Computed values

With r²SCAN, we obtain for cubic TiF (space group Fm$\bar{3}$m) (at 10 gigapascals) a density of states within about 0.2 eV of the Fermi level of 0.977 states/eV per atom.

Calculations on cubic CuO (space group F$\bar{4}$3m) with SCAN yield a density of states within about 0.2 eV of the Fermi level of 1.127 states/eV per atom and a mean Fermi velocity of 2.883 10⁵ m/s.

Calculations on monoclinic Zr$_{3}$MoC$_{4}$ (space group C2/m) ([001] axis strained uniaxially by +4.5%) with r²SCAN yield a density of states within about 0.2 eV of the Fermi level of 0.361 states/eV per atom, an energy relative to the unstrained cell of 30.85 meV/atom and a uniaxial stress, positive in tension of 17.62 GPa.

Calculations on rhombohedral Zr$_{3}$W$_{3}$Sb$_{2}$ (space group R32) with LDA yield a density of states within about 0.2 eV of the Fermi level of 0.476 states/eV per atom.

Calculations on hexagonal CoSb (space group P6$_{3}$/mmc) (in the unit cell of CoAs) with LDA yield a density of states within about 0.2 eV of the Fermi level of 0.429 states/eV per atom, a mean Fermi velocity of 6.915 10⁵ m/s and a largest spin moment on one atom of 0.000 μB.

Calculations on monoclinic ordered Sn$_{0.5}$Ge$_{0.5}$ (space group C2/m) (+3% equibiaxial strain in (010)) with PBE yield a density of states within about 0.2 eV of the Fermi level of 0.489 states/eV per atom, an energy relative to the unstrained cell of 14.94 meV/atom and a mean in-plane stress, positive in tension of 0.757 GPa.

Calculations on orthorhombic FePtPdNi (space group Pmmm) with PBEsol yield a density of states within about 0.2 eV of the Fermi level of 0.846 states/eV per atom, a mean Fermi velocity of 3.029 10⁵ m/s, a spin polarisation near the Fermi level of -56.11 % and a largest spin moment on one atom of 3.137 μB.

Calculations on simple cubic Si with SCAN yield a density of states within about 0.2 eV of the Fermi level of 0.398 states/eV per atom and a mean Fermi velocity of 13.47 10⁵ m/s.

With PBEsol, we obtain for Heusler MnCo2Si (space group Fm-3m) a density of states within about 0.2 eV of the Fermi level of 0.308 states/eV per atom, a mean Fermi velocity of 5.046 10⁵ m/s, a spin polarisation near the Fermi level of 97.83 %, a shear modulus (Hill average) of 119.4 GPa, a Young's modulus (Hill average) of 308.4 GPa and an elastic constant C11 of 349.6 GPa.

Calculations on tetragonal BaPd$_{2}$CTe (space group P4mm) with PBEsol yield a density of states within about 0.2 eV of the Fermi level of 0.405 states/eV per atom.

With rVV10, we obtain for rhombohedral PdCoGe$_{4}$ (space group R$\bar{3}$m) (at 10 gigapascals) a density of states within about 0.2 eV of the Fermi level of 0.373 states/eV per atom.

Calculations on orthorhombic ScVSi$_{2}$ (space group Pmma) (at 5 gigapascals) with PBE yield a density of states within about 0.2 eV of the Fermi level of 0.880 states/eV per atom.